* Si3N4 film on the GaN(1-100) substrate, N atom (bonded to 3 Si at 1.74 to 1.82 Å; 4.8 Å into the amorphous Si3N4 from the interface) in a stack: DFT-HSE06 (remark: one small model of the interface) q_IAO(N) in the ground state -1.09 e
* layer of SiO2 on top of Si3N4, N atom (bonded to 4 Si at 1.74 to 2.02 Å; 2.4 Å from the defect's centre; 6.1 Å into the amorphous Si3N4 from the interface) at an N vacancy (charge -3; 4.6 Å into the amorphous Si3N4 from the interface) in a stack: DFT-HSE06 (remark: one small model of the interface; atoms move off their sites) q_IAO(N) in the ground state -1.08 e
* pseudomorphic Al0.25Ga0.75N on GaN(0001), N atom (bonded to 1 Al at 1.90 Å and 3 Ga at 1.95 Å; 0.9 Å into the GaN from the interface at the N face (000-1) of GaN) in a stack: DFT-HSE06 (remark: one small model of the interface; the alloy is an ordered stand-in) q_IAO(N) in the ground state -0.91 e
* SiO2/4H-SiC (polar faces), added N atom (bonded to 3 Si at 1.78 to 1.79 Å; 4.0 Å into the 4H-SiC from the interface at the Si face (0001) of 4H-SiC) at a C vacancy with 3 N in place of 3 Si beside it (charge +3; 3.7 Å into the 4H-SiC from the interface at the Si face (0001) of 4H-SiC) in a stack: DFT-HSE06 (remark: one small model of the interface; includes a wider rearrangement of the stack; atoms move off their sites) q_IAO(N) in the ground state -1.02 e
* all-amorphous Al2O3-on-In3GaZn2O8 stack, added N atom (bonded to 1 O at 1.54 Å and 3 Al at 1.87 to 2.01 Å; 5.2 Å into the amorphous Al2O3 from the interface) at an O vacancy with added N (charge +1; 5.2 Å into the amorphous Al2O3 from the interface) in a stack: DFT-HSE06 (remark: one small model of the interface; includes a wider rearrangement of the stack) q_IAO(N) in the ground state -0.64 e
* model of the nitrided Si(001)–SiO2 interface, N atom (bonded to 1 H at 1.01 Å and 2 Si at 1.70 to 1.71 Å; 1.9 Å into the amorphous SiO2 from the interface) in a stack: DFT-HSE06 (remark: one small model of the interface) q_IAO(N) in the ground state -1.08 e
* Si2N2O on Si(001), N atom (bonded to 1 H at 1.01 Å and 2 Si at 1.73 to 1.74 Å; 0.9 Å into the amorphous Si2N2O from the interface) in a stack: DFT-HSE06 (remark: one small model of the interface) q_IAO(N) in the ground state -1.02 e